{"formula": "ordered GaTe0.5S0.5", "sg": "P4/mmm", "xc": "MACE-MPA-0 (machine-learned potential)", "remark": "without LO-TO splitting", "highest Γ-point phonon frequency [cm-1]": 168}
{"formula": "NbCr2InB4", "sg": "Pmmm", "xc": "PBEsol", "remark": "without LO-TO splitting", "highest Γ-point phonon frequency [cm-1]": 864}
{"formula": "Cs2TiI6", "sg": "Fm-3m", "xc": "r2SCAN", "remark": "without LO-TO splitting", "highest Γ-point phonon frequency [cm-1]": 198}
{"formula": "Ni4SnSb", "sg": "P4mm", "xc": "HSE06", "remark": "without LO-TO splitting", "highest Γ-point phonon frequency [cm-1]": 243}
{"formula": "magnesium scandium selenide", "sg": "I-4", "xc": "optPBE-vdW", "remark": "without LO-TO splitting", "highest Γ-point phonon frequency [cm-1]": 289}
{"formula": "TiPt2Al4", "sg": "R-3m", "xc": "SevenNet-l3i5 (machine-learned potential)", "remark": "without LO-TO splitting", "highest Γ-point phonon frequency [cm-1]": 371}
{"formula": "C2H8IN", "sg": "C2/m", "xc": "optB88-vdW", "remark": "without LO-TO splitting", "highest Γ-point phonon frequency [cm-1]": 3027}
{"formula": "Ta5MoCo4", "sg": "P4/mmm", "xc": "MACE-MPA-0 (machine-learned potential)", "remark": "without LO-TO splitting", "highest Γ-point phonon frequency [cm-1]": 198}